DFT results

According to r2SCAN, Co4As11Te in Cm, no. 8 has a mass that the first step takes up as S of 1.3 %.